Computed values

When Ga6AlBP4Sb4 (Cm) is calculated with r2SCAN meta-GGA, the mixing enthalpy with respect to R3m Ga3AlP2Sb2 and R3m Ga3BP2Sb2 is 3.466 meV per atom.
When the beta-Co2As2O7 (110) surface (t_film = 5.0 Å) is calculated with r2SCAN meta-GGA, the surface formation energy is 0.6 J m-2.
We ran GGA-PBEsol on the (001) surface of FrVTe2 (C2/c) (5.6 Å film) and found that its computed Eg is 0.7 eV.
When a (001) film of Ni3Bi2Te2 (about 12 Å thick (on the ordered crystal's own axes), with P for the outermost Bi) is calculated with HISS, the computed Eg is 0.0 eV.
We ran DFT-LDA on Ba3SrSb4H4 (P1) (remark: doubtful: it includes the strain energy of another functional's geometry) and found that its mixing enthalpy with respect to P1 BaSbH and P1 SrSbH is 8.136 meV per atom.
When the Cu2SiO3 (110) surface (Cmc2_1) (t_film = 4.7 Å) is calculated with GGA-PBEsol, the computed Eg is 1.1 eV.
We ran GGA-PBEsol on RuPd3Si2Ge2 (Pm) and found that its DOS within ~0.4 eV of EF is 0.297 states/eV per atom and its mixing enthalpy with respect to Pm RuPd3Ge4 and Pm RuPd3Si4 is 22.05 meV per atom.
When the point defect Ti_Ga in wurtz-stannite AgCd2GaS4 (1 out of 4) is calculated with optB88-vdW, the computed HOMO-LUMO gap is 0.000 eV.